{"formula": "(100) orthorhombic Sn2La5Te2 surface", "sg": "Cmce, No. 64", "xc": "r2SCAN", "r²SCAN adsorption energy E_ads of molecularly adsorbed H2O [eV]": -0.77}
{"formula": "(210) orthorhombic RhNbGe surface", "sg": "Pnma, No. 62", "xc": "r2SCAN", "r²SCAN adsorption energy E_ads of molecularly adsorbed H2O [eV]": -0.95}
{"formula": "(101) L10 AuCu surface", "sg": "P4/mmm, No. 123", "xc": "r2SCAN", "r²SCAN adsorption energy E_ads of molecularly adsorbed H2O [eV]": -0.32}
{"formula": "(111) cubic Co20Ti3B6 surface", "sg": "Fm-3m, No. 225", "xc": "r2SCAN", "r²SCAN adsorption energy E_ads of molecularly adsorbed H2O [eV]": -1.19}
{"formula": "(0001) trigonal Cd7Nd2 surface", "sg": "P-3m1, No. 164", "xc": "r2SCAN", "r²SCAN adsorption energy E_ads of molecularly adsorbed H2O [eV]": -0.27}
{"formula": "hcp Hf", "sg": "P63/mmc", "case": "(0001) surface", "xc": "r2SCAN", "r²SCAN adsorption energy E_ads of molecularly adsorbed H2O [eV]": -0.77}
{"formula": "(121) orthorhombic GaLuO3 surface", "xc": "r2SCAN", "r²SCAN adsorption energy E_ads of molecularly adsorbed H2O [eV]": -1.11}
{"formula": "HfTi2", "sg": "P6/mmm", "case": "(10-11) surface", "xc": "r2SCAN", "r²SCAN adsorption energy E_ads of molecularly adsorbed H2O [eV]": -1.01}
{"formula": "(112) tetragonal GaNi5Fe2 surface", "sg": "P4/mmm, No. 123", "xc": "r2SCAN", "r²SCAN adsorption energy E_ads of molecularly adsorbed H2O [eV]": -0.57}
{"formula": "(112) tetragonal Sn2Pd5 surface", "sg": "P4/mmm, No. 123", "xc": "r2SCAN", "r²SCAN adsorption energy E_ads of molecularly adsorbed H2O [eV]": -0.40}
{"formula": "(001) tetragonal TiLaN2 surface", "sg": "P4/nmm, No. 129", "xc": "r2SCAN", "r²SCAN adsorption energy E_ads of molecularly adsorbed H2O [eV]": -0.93}
{"formula": "(211) tetragonal Co2B surface", "sg": "I4/mcm, No. 140", "xc": "r2SCAN", "r²SCAN adsorption energy E_ads of molecularly adsorbed H2O [eV]": -0.67}